[r2SCAN+rVV10] non-crystalline HfO2 with 6.7 surface OH groups per square nanometer, reaction O-[C4H12NSi]* + MoCl5 → O-MoCl4* + [C4H12NSi]Cl at a full inhibitor layer of bis(dimethylamino)dimethylsilane (bound by SiMe2(NMe2)2 + H* → SiC4H12N* + C2H7N; 1.7 per nm²), less one molecule per cell,, 1.19 nm² cell (remark: not checked against measurements; one patch of a glass that a learned potential made): TS energy relative to separated reactants = -0.18 eV, reaction energy before product desorption, relative to the separated reactants = -0.91 eV, net reaction energy with reactants and products at infinite separation = -0.78 eV